| Compound | Space group | Case | Theory | Remark | Result |
|---|---|---|---|---|---|
| hexagonal FeCoPt2Ni2 | P-6m2, hexagonal | 1 + 1 superlattice | PBEsol+SOC | - | net spin moment 1.12 μB/atom |
| tetragonal HfTiCu3 | P4mm, tetragonal | 1 + 1 superlattice | DFT (PBEsol) | - | V/N 14.4 Å^3/atom |
| orthorhombic CrMnP2 | Pmn2_1, orthorhombic | - | DFT (r2SCAN) | doubtful: it includes the strain energy of another functional's geometry | E_form -0.49 eV atom⁻¹ |
| MgSnSi2O6 | - | 2D slab | rev-vdW-DF2 | - | calculated minimum direct energy gap 3.676 eV |
| monoclinic Cs2BiSbTe4 | Pm, monoclinic | 1 + 1 superlattice | hybrid DFT (HSE06) | - | mean separation ⟨d⟩ between antimony and its 6 closest neighbors 3.099 Å; mean separation ⟨d⟩ between bismuth and its 6 closest neighbors 3.159 Å |
| Sc2RuLi | Fm-3m | - | PET-OMat-S (machine-learned potential) | - | E_form -0.35 eV atom⁻¹ |
| tetragonal CoIn2 | P4/mmm, tetragonal | - | vdW-DF3-opt2 | - | calculated E_gap 0.00 eV |
| monoclinic CuInSeS | Pm, monoclinic | 2 + 2 superlattice | DFT (PBEsol) | - | E_form -0.46 eV atom⁻¹ |
| trigonal CaSn2S3 | P-3m1, trigonal | - | HLE17 | - | CBM effective mass 0.32 mₑ |
| monoclinic Ga4Se3STe2 | Cm, monoclinic | - | MS2 | doubtful: it includes the strain energy of another functional's geometry | E_form -0.54 eV atom⁻¹ |
| cubic FeCoRuGe | F-43m, cubic | 1 + 1 superlattice | DFT (PBEsol) | - | V/N 12.2 Å^3/atom |
| CaMgSbI | - | sheet, two layers, turned 180°, I over Ca | HSE06+D3 | - | CBM depth below vacuum 3.49 eV |
| ZnSnO3 (zinc metastannate) | - | 2D slab, two layers, parallel, O over Zn | HSE12s | - | calculated E_gap 0.50 eV |
| NbS2H | - | sheet, two layers, turned 180°, S over S | rev-vdW-DF2 | - | ionization potential 6.59 eV |
| Ti2Fe3Pt3 | Pmmm | - | DFT (PBEsol) | doubtful | net spin moment 0.68 μB/atom |
| rhombohedral SrAsH | R3m, rhombohedral | - | DFT (PBEsol) | - | bulk modulus B0 37 GPa |